Relaxed structures from a DFT study of interstitial F at the perfect screw dislocation in Ge (Fd-3m)

They can include metastable forms and reference structures, such as a clean host or a free molecule. Learned potentials proposed many of the starting structures, and made any amorphous part.

The defect in the dipole's cell (FGe576, charge +1), relaxed in r2SCAN:
577
Lattice="21.2816 -19.7002 2.0054 20.7081 19.7002 -2.014 0 0 16.0607" pbc="T T T"
Ge 30.173 10.255 -1.007
Ge 27.84 9.48 -0.772
Ge 13.867 6.905 -0.658
Ge 13.872 9.363 -0.723
Ge 25.522 6.2 -0.561
Ge 16.188 10.209 -0.582
Ge 23.175 10.287 -0.567
Ge 25.488 13.59 -0.608
Ge 18.554 6.139 -0.487
Ge 20.867 6.985 -0.478
Ge 20.857 9.444 -0.522
Ge 16.187 12.67 -0.549
Ge 23.168 12.748 -0.515
Ge 18.502 13.509 -0.472
Ge 18.586 3.682 -0.341
Ge 18.476 15.967 -0.335
Ge 20.782 16.823 -0.313
Ge 20.719 19.278 -0.057
Ge 16.447 0.38 -0.031
Ge 40.81 0.405 0.005
Ge 14.189 -0.474 0.05
Ge 5.84 0.471 0.085
Ge 25.743 -3.672 0.414
Ge 14.114 -2.937 0.374
Ge 5.716 2.92 0.373
Ge 36.076 3.625 0.392
Ge 33.754 2.764 0.508
Ge 28.069 -2.846 0.558
Ge 8.049 3.67 0.63
Ge 11.826 -6.294 0.746
Ge 11.836 -3.875 0.668
Ge 8.047 6.149 0.733
Ge 30.461 -6.969 0.875
Ge 31.357 6.971 0.871
Ge 31.358 9.434 0.948
Ge 10.361 9.42 1.011
Ge 9.473 -6.985 1.083
Ge 10.361 6.952 1.092
Ge 32.768 -6.148 1.231
Ge 29.01 6.254 1.207
Ge 12.695 10.198 1.235
Ge 32.76 -3.658 1.34
Ge 28.982 3.817 1.278
Ge 26.676 10.292 1.284
Ge 26.675 12.76 1.346
Ge 7.065 -2.775 1.438
Ge 12.754 2.799 1.405
Ge 15.052 6.107 1.398
Ge 17.363 9.403 1.441
Ge 24.35 9.473 1.423
Ge 15.011 13.488 1.445
Ge 22.04 6.17 1.538
Ge 17.371 6.944 1.492
Ge 24.355 7.014 1.457
Ge 19.679 10.245 1.484
Ge 19.67 12.703 1.528
Ge 21.983 13.547 1.517
Ge 4.751 -3.642 1.562
Ge 35.101 -2.932 1.588
F 30.551 0.255 1.607
Ge 26.695 2.929 1.588
Ge 15.071 3.646 1.551
Ge 10.755 -0.567 1.674
Ge 19.759 2.858 1.703
Ge 22.065 3.71 1.678
Ge 21.951 16.004 1.662
Ge 34.952 -0.485 1.87
Ge 26.67 0.475 1.928
Ge 17.538 -0.454 2.038
Ge 24.403 -0.402 2.002
Ge 2.293 0.439 1.987
Ge 12.972 0.37 1.965
Ge 19.839 0.404 1.985
Ge 37.283 0.376 1.984
Ge 6.976 -0.34 2.114
Ge 20.042 -16.84 2.273
Ge 22.348 -15.985 2.296
Ge 22.233 -3.699 2.307
Ge 17.593 -2.911 2.28
Ge 22.322 -13.526 2.433
Ge 19.953 -7.001 2.441
Ge 15.285 -3.755 2.384
Ge 24.543 -2.851 2.355
Ge 37.255 2.824 2.351
Ge 4.546 3.74 2.387
Ge 17.659 -12.765 2.474
Ge 24.637 -12.686 2.511
Ge 17.648 -10.303 2.527
Ge 24.634 -10.226 2.546
Ge 19.966 -9.461 2.484
Ge 15.3 -6.212 2.523
Ge 22.269 -6.158 2.452
Ge 15.336 -13.605 2.564
Ge 26.953 -6.923 2.625
Ge 10.625 -2.892 2.614
Ge 12.986 -9.497 2.733
Ge 26.951 -9.383 2.688
Ge 12.987 -7.046 2.741
Ge 29.303 -3.651 2.708
Ge 32.574 3.649 2.66
Ge 29.293 -6.13 2.821
Ge 9.202 3.007 2.763
Ge 32.55 6.119 2.8
Ge 9.105 0.597 3.048
Ge 30.175 10.266 3.014
Ge 33.979 -7.046 3.231
Ge 8.299 -6.129 3.162
Ge 30.214 3.074 3.236
Ge 11.55 6.114 3.17
Ge 8.315 -3.654 3.282
Ge 11.553 3.643 3.315
Ge 27.847 7.011 3.277
Ge 13.866 9.398 3.294
Ge 27.847 9.475 3.265
Ge 31.601 -2.866 3.385
Ge 13.873 6.933 3.362
Ge 16.19 10.216 3.431
Ge 23.171 10.279 3.445
Ge 25.483 13.578 3.393
Ge 30.03 0.678 3.5
Ge 18.545 6.132 3.525
Ge 25.522 6.203 3.462
Ge 20.861 6.978 3.533
Ge 20.853 9.437 3.489
Ge 16.182 12.675 3.463
Ge 23.165 12.739 3.496
Ge 18.497 13.517 3.543
Ge 36.279 -3.753 3.591
Ge 3.546 -2.837 3.63
Ge 16.263 2.818 3.618
Ge 25.534 3.746 3.599
Ge 38.588 -2.91 3.694
Ge 23.231 2.892 3.708
Ge 18.574 3.672 3.669
Ge 18.473 15.977 3.681
Ge 20.779 16.827 3.705
Ge 38.531 -0.452 3.93
Ge 3.382 -0.394 3.982
Ge 21.004 -0.423 4.02
Ge 27.868 -0.395 3.953
Ge 16.308 0.372 3.99
Ge 23.289 0.437 3.99
Ge 33.963 0.386 4.028
Ge 40.835 0.403 3.985
Ge 20.7 19.281 3.981
Ge 13.989 -0.49 4.099
Ge 5.639 0.458 4.064
Ge 23.523 -16.808 4.275
Ge 18.862 -16.028 4.315
Ge 18.76 -3.732 4.304
Ge 21.066 -2.878 4.282
Ge 18.788 -6.19 4.442
Ge 25.724 -3.659 4.436
Ge 14.112 -2.938 4.388
Ge 5.714 2.921 4.39
Ge 36.077 3.65 4.427
Ge 18.833 -13.567 4.46
Ge 25.809 -13.504 4.521
Ge 21.15 -12.722 4.451
Ge 21.139 -10.262 4.495
Ge 23.458 -9.423 4.538
Ge 16.474 -7.029 4.518
Ge 23.446 -6.962 4.487
Ge 31.797 -0.598 4.507
Ge 14.172 -12.784 4.624
Ge 16.481 -9.488 4.552
Ge 25.766 -6.123 4.588
Ge 11.779 -3.687 4.644
Ge 28.046 -2.825 4.574
Ge 33.758 2.809 4.581
Ge 28.13 -12.689 4.696
Ge 14.165 -10.329 4.691
Ge 28.13 -10.232 4.711
Ge 11.781 -6.167 4.748
Ge 7.993 3.858 4.685
Ge 8.003 6.278 4.764
Ge 30.469 -6.99 4.897
Ge 31.36 6.955 4.883
Ge 30.459 -9.451 4.967
Ge 10.366 9.425 5.028
Ge 31.357 9.422 4.959
Ge 9.466 -6.967 5.108
Ge 10.357 6.965 5.101
Ge 32.823 -6.298 5.228
Ge 32.832 -3.876 5.316
Ge 29.037 6.177 5.252
Ge 12.696 10.204 5.279
Ge 26.659 10.312 5.293
Ge 7.074 -2.816 5.418
Ge 29.027 3.704 5.372
Ge 15.05 6.091 5.41
Ge 24.343 9.474 5.438
Ge 26.658 12.77 5.362
Ge 12.764 2.76 5.451
Ge 17.369 6.938 5.508
Ge 24.346 7.014 5.474
Ge 17.362 9.401 5.454
Ge 19.681 10.244 5.496
Ge 19.673 12.704 5.539
Ge 15.019 13.483 5.47
Ge 21.99 13.551 5.529
Ge 4.756 -3.661 5.562
Ge 35.113 -2.934 5.604
Ge 26.701 2.922 5.614
Ge 15.08 3.624 5.569
Ge 22.032 6.173 5.551
Ge 9.072 0.55 5.688
Ge 19.75 2.859 5.713
Ge 22.055 3.715 5.69
Ge 21.961 16.011 5.672
Ge 35.202 -0.47 5.926
Ge 17.535 -0.456 6.001
Ge 6.857 -0.388 5.978
Ge 24.468 -0.397 6.027
Ge 19.819 0.404 5.97
Ge 37.458 0.38 6.009
Ge 26.768 0.475 5.953
Ge 12.853 0.326 6.127
Ge 2.291 0.437 6.051
Ge 20.048 -16.844 6.281
Ge 22.354 -15.995 6.305
Ge 22.235 -3.694 6.328
Ge 17.585 -2.911 6.285
Ge 22.327 -13.535 6.446
Ge 15.28 -3.76 6.402
Ge 24.545 -2.843 6.385
Ge 37.286 2.823 6.359
Ge 4.543 3.739 6.399
Ge 17.662 -12.754 6.494
Ge 24.642 -12.694 6.525
Ge 17.651 -10.294 6.545
Ge 19.968 -9.455 6.503
Ge 19.956 -6.996 6.461
Ge 15.3 -6.218 6.53
Ge 22.271 -6.153 6.471
Ge 15.344 -13.591 6.596
Ge 24.631 -10.236 6.56
Ge 26.947 -6.961 6.634
Ge 9.203 2.873 6.631
Ge 12.98 -9.495 6.718
Ge 26.958 -9.425 6.696
Ge 12.978 -7.035 6.704
Ge 29.274 -3.684 6.707
Ge 32.512 3.642 6.709
Ge 29.273 -6.152 6.831
Ge 10.626 -3.021 6.777
Ge 32.528 6.117 6.829
Ge 30.172 10.256 7.024
Ge 31.769 -0.662 7.073
Ge 10.725 -0.612 7.062
Ge 8.277 -6.126 7.186
Ge 11.53 6.107 7.178
Ge 33.983 -7.041 7.297
Ge 8.275 -3.656 7.33
Ge 31.631 -3.073 7.265
Ge 11.513 3.634 7.299
Ge 27.827 7.043 7.256
Ge 13.874 9.359 7.306
Ge 27.836 9.491 7.256
Ge 30.204 2.874 7.375
Ge 13.869 6.901 7.371
Ge 16.19 10.206 7.447
Ge 25.486 13.592 7.419
Ge 18.552 6.14 7.542
Ge 25.518 6.2 7.471
Ge 20.856 9.445 7.507
Ge 23.174 10.288 7.462
Ge 16.19 12.666 7.481
Ge 23.166 12.75 7.514
Ge 36.287 -3.76 7.603
Ge 3.566 -2.84 7.634
Ge 16.279 2.827 7.644
Ge 25.527 3.743 7.617
Ge 20.866 6.986 7.551
Ge 18.504 13.507 7.559
Ge 38.591 -2.911 7.719
Ge 23.22 2.893 7.718
Ge 18.584 3.683 7.688
Ge 18.48 15.965 7.696
Ge 20.785 16.822 7.717
Ge 33.895 0.326 7.9
Ge 38.554 -0.458 7.998
Ge 3.52 -0.392 8.005
Ge 20.963 -0.423 8.019
Ge 27.848 -0.399 8.045
Ge 16.446 0.381 7.997
Ge 23.256 0.438 7.975
Ge 40.83 0.406 8.029
Ge 20.723 19.277 7.975
Ge 14.189 -0.473 8.079
Ge 5.839 0.471 8.114
Ge 23.517 -16.806 8.3
Ge 18.88 -16.019 8.327
Ge 18.75 -3.728 8.317
Ge 21.054 -2.877 8.295
Ge 30.063 0.548 8.328
Ge 25.741 -3.672 8.448
Ge 14.114 -2.937 8.404
Ge 5.715 2.919 8.403
Ge 36.083 3.629 8.427
Ge 18.844 -13.562 8.473
Ge 25.811 -13.504 8.545
Ge 21.157 -12.72 8.462
Ge 21.143 -10.263 8.508
Ge 16.463 -7.029 8.536
Ge 23.447 -6.965 8.502
Ge 18.778 -6.187 8.456
Ge 14.153 -12.772 8.644
Ge 16.474 -9.488 8.569
Ge 23.46 -9.423 8.552
Ge 25.768 -6.133 8.598
Ge 28.059 -2.827 8.599
Ge 33.769 2.762 8.551
Ge 14.147 -10.304 8.705
Ge 11.835 -3.874 8.698
Ge 8.048 3.667 8.66
Ge 28.124 -12.67 8.763
Ge 28.126 -10.218 8.758
Ge 11.826 -6.294 8.776
Ge 8.047 6.146 8.764
Ge 30.467 -6.984 8.909
Ge 31.351 6.977 8.903
Ge 30.464 -9.449 8.985
Ge 10.362 9.413 9.044
Ge 31.359 9.438 8.979
Ge 9.472 -6.983 9.112
Ge 10.361 6.947 9.123
Ge 28.998 6.282 9.239
Ge 32.79 -6.205 9.264
Ge 28.985 3.86 9.314
Ge 12.701 10.179 9.272
Ge 26.671 10.303 9.311
Ge 32.802 -3.74 9.37
Ge 12.754 2.799 9.436
Ge 15.051 6.108 9.43
Ge 26.672 12.767 9.375
Ge 7.064 -2.774 9.467
Ge 17.371 6.944 9.524
Ge 24.35 7.018 9.487
Ge 17.362 9.403 9.473
Ge 24.347 9.477 9.452
Ge 19.679 10.244 9.515
Ge 15.017 13.478 9.479
Ge 21.983 13.547 9.549
Ge 4.749 -3.64 9.59
Ge 35.121 -2.946 9.619
Ge 26.707 2.92 9.619
Ge 15.072 3.646 9.582
Ge 22.036 6.172 9.568
Ge 19.669 12.703 9.561
Ge 10.755 -0.566 9.704
Ge 19.755 2.859 9.733
Ge 22.059 3.713 9.709
Ge 21.95 16.004 9.695
Ge 35.044 -0.494 9.901
Ge 24.371 -0.401 10.03
Ge 2.296 0.438 10.018
Ge 12.973 0.371 9.995
Ge 19.827 0.405 10.018
Ge 37.345 0.376 10.011
Ge 26.63 0.457 9.952
Ge 17.53 -0.453 10.07
Ge 6.974 -0.34 10.145
Ge 20.048 -16.839 10.302
Ge 22.352 -15.984 10.326
Ge 22.229 -3.702 10.337
Ge 17.591 -2.91 10.311
Ge 15.284 -3.754 10.414
Ge 24.534 -2.847 10.383
Ge 37.271 2.824 10.378
Ge 4.547 3.739 10.418
Ge 22.324 -13.526 10.463
Ge 17.662 -12.763 10.505
Ge 24.638 -12.687 10.541
Ge 19.967 -9.461 10.515
Ge 19.952 -7.002 10.471
Ge 22.266 -6.159 10.482
Ge 15.341 -13.604 10.597
Ge 17.649 -10.302 10.558
Ge 24.634 -10.227 10.576
Ge 15.3 -6.211 10.554
Ge 10.625 -2.891 10.644
Ge 26.951 -9.386 10.718
Ge 26.954 -6.928 10.653
Ge 29.31 -3.663 10.726
Ge 32.553 3.653 10.679
Ge 12.986 -9.494 10.764
Ge 12.987 -7.043 10.771
Ge 29.292 -6.136 10.847
Ge 9.201 3.006 10.794
Ge 32.549 6.121 10.827
Ge 30.096 0.599 10.951
Ge 30.174 10.273 11.043
Ge 9.104 0.596 11.078
Ge 8.298 -6.126 11.191
Ge 30.205 3.011 11.228
Ge 11.55 6.113 11.203
Ge 33.991 -7.073 11.272
Ge 8.315 -3.652 11.312
Ge 11.553 3.642 11.347
Ge 27.834 7.041 11.298
Ge 13.866 9.396 11.336
Ge 27.841 9.496 11.294
Ge 31.634 -2.935 11.369
Ge 13.874 6.931 11.398
Ge 25.483 13.578 11.426
Ge 25.519 6.207 11.489
Ge 20.853 9.437 11.521
Ge 16.191 10.214 11.466
Ge 23.171 10.28 11.477
Ge 16.183 12.672 11.5
Ge 23.165 12.739 11.527
Ge 36.288 -3.764 11.624
Ge 25.532 3.749 11.613
Ge 18.545 6.132 11.557
Ge 20.861 6.978 11.565
Ge 18.497 13.516 11.578
Ge 38.594 -2.914 11.727
Ge 3.546 -2.838 11.662
Ge 16.262 2.819 11.65
Ge 23.229 2.895 11.737
Ge 18.574 3.673 11.702
Ge 18.471 15.976 11.718
Ge 20.777 16.826 11.74
Ge 27.972 -0.349 11.897
Ge 38.549 -0.457 11.971
Ge 3.381 -0.394 12.016
Ge 16.307 0.373 12.024
Ge 23.272 0.441 12.015
Ge 34.016 0.38 12.007
Ge 40.846 0.402 12.023
Ge 20.698 19.28 12.023
Ge 13.989 -0.488 12.132
Ge 20.993 -0.423 12.052
Ge 5.638 0.458 12.097
Ge 31.814 -0.597 12.204
Ge 23.525 -16.809 12.306
Ge 18.874 -16.024 12.345
Ge 18.759 -3.732 12.335
Ge 21.065 -2.877 12.312
Ge 14.112 -2.937 12.419
Ge 5.714 2.921 12.421
Ge 18.839 -13.565 12.49
Ge 21.155 -12.719 12.482
Ge 21.142 -10.259 12.525
Ge 16.474 -7.028 12.549
Ge 23.451 -6.957 12.515
Ge 18.789 -6.189 12.472
Ge 25.739 -3.647 12.453
Ge 36.086 3.652 12.45
Ge 25.809 -13.505 12.551
Ge 16.481 -9.486 12.582
Ge 23.461 -9.419 12.568
Ge 25.772 -6.114 12.613
Ge 28.056 -2.783 12.57
Ge 33.772 2.804 12.573
Ge 14.171 -12.782 12.652
Ge 28.13 -12.691 12.726
Ge 14.166 -10.327 12.721
Ge 28.129 -10.234 12.741
Ge 11.779 -3.685 12.674
Ge 7.993 3.859 12.717
Ge 11.781 -6.164 12.778
Ge 8.002 6.278 12.795
Ge 30.466 -6.994 12.924
Ge 31.359 6.966 12.902
Ge 30.458 -9.454 12.997
Ge 31.357 9.43 12.986
Ge 9.466 -6.962 13.138
Ge 10.357 6.967 13.132
Ge 10.365 9.428 13.06
Ge 32.822 -6.311 13.257
Ge 32.832 -3.894 13.336
Ge 29.018 3.729 13.317
Ge 29.033 6.194 13.251
Ge 12.692 10.214 13.317
Ge 26.66 10.313 13.33
Ge 7.075 -2.816 13.45
Ge 15.051 6.09 13.444
Ge 26.659 12.77 13.397
Ge 12.764 2.76 13.484
Ge 17.369 6.938 13.541
Ge 24.346 7.015 13.503
Ge 17.363 9.4 13.488
Ge 24.344 9.474 13.47
Ge 19.682 10.243 13.529
Ge 15.013 13.487 13.503
Ge 4.756 -3.662 13.594
Ge 35.107 -2.943 13.629
Ge 26.705 2.929 13.625
Ge 15.08 3.623 13.603
Ge 22.033 6.173 13.583
Ge 19.674 12.703 13.572
Ge 21.99 13.55 13.561
Ge 9.073 0.55 13.72
Ge 19.751 2.859 13.745
Ge 22.056 3.715 13.72
Ge 21.962 16.01 13.705
Ge 35.186 -0.477 13.947
Ge 26.795 0.476 13.899
Ge 17.537 -0.456 14.036
Ge 6.857 -0.388 14.01
Ge 24.486 -0.395 14.026
Ge 19.821 0.404 14.007
Ge 37.446 0.375 14.038
Ge 2.29 0.436 14.088
Ge 12.853 0.326 14.16
Ge 20.052 -16.844 14.313
Ge 22.357 -15.994 14.337
Ge 17.586 -2.91 14.317
Ge 15.281 -3.758 14.433
Ge 22.242 -3.691 14.355
Ge 24.555 -2.84 14.404
Ge 37.283 2.82 14.387
Ge 4.543 3.739 14.431
Ge 22.329 -13.534 14.477
Ge 17.665 -12.751 14.523
Ge 19.971 -9.452 14.533
Ge 19.959 -6.994 14.49
Ge 22.275 -6.15 14.499
Ge 15.347 -13.588 14.621
Ge 24.644 -12.693 14.556
Ge 17.653 -10.292 14.575
Ge 24.632 -10.235 14.59
Ge 15.301 -6.216 14.56
Ge 12.981 -9.49 14.746
Ge 26.958 -9.422 14.725
Ge 12.979 -7.031 14.734
Ge 26.948 -6.957 14.659
Ge 29.264 -3.673 14.699
Ge 9.203 2.873 14.661
Ge 32.546 3.666 14.706
Ge 10.627 -3.02 14.808
Ge 31.765 -0.649 14.769
Ge 32.534 6.136 14.846
Ge 29.272 -6.143 14.854
Ge 10.725 -0.612 15.094
Ge 8.278 -6.125 15.218
Ge 31.607 -3.028 15.243
Ge 11.53 6.108 15.209
Ge 33.973 -7.026 15.338
Ge 30.209 2.987 15.318
Ge 11.513 3.635 15.33
Ge 27.837 7.027 15.282
Ge 8.276 -3.656 15.361
Ge 36.274 -3.756 15.635
Ge 25.53 3.742 15.631
Ge 3.567 -2.841 15.667
Ge 16.281 2.825 15.676
Ge 23.225 2.892 15.745
Ge 38.58 -2.909 15.753
Ge 29.966 0.581 15.775
Ge 33.818 0.332 15.885
Ge 38.526 -0.456 16.039
Ge 3.522 -0.392 16.038
Ge 20.985 -0.421 16.048
Ge 27.791 -0.43 16.038
Ge 23.29 0.436 15.997
Ge 23.517 -16.806 16.333
Ge 18.755 -3.725 16.347
Ge 21.062 -2.875 16.324
Ge 18.878 -16.02 16.357
Ge 18.843 -13.563 16.502
Ge 21.157 -12.72 16.492
Ge 21.143 -10.262 16.538
Ge 23.449 -6.963 16.532
Ge 18.782 -6.185 16.486
Ge 25.811 -13.502 16.576
Ge 16.477 -9.485 16.598
Ge 23.461 -9.422 16.582
Ge 16.466 -7.026 16.565
Ge 25.77 -6.133 16.625
Ge 14.159 -12.764 16.668
Ge 14.15 -10.298 16.733
Ge 28.124 -12.666 16.794
Ge 28.126 -10.212 16.788
Ge 30.462 -9.438 17.014
